Computed values

In3 P1 Sb2 in P-3m1, (11-20)-oriented surface, 8.0 Å thick by DFT-r2SCAN -> work function Φ 4.6 eV
AlB3N3As in Pm, O substituting for N (site 3 of 3), 1 in 12 by DFT-HSE06 -> DOS near E_F (about ±0.4 eV) 0.153 states/eV per atom
Ba1 Fe1 H8 Mg2 in P-3m1, (10-10)-oriented surface, 11.7 Å thick by MS2 (remark: doubtful: it includes the strain energy of another functional's geometry) -> surface energy γ 0.5 J/m²
Au1 Fe1 Pt2 in R-3m by DFT-HSE06 -> calculated energy band gap 0.0 eV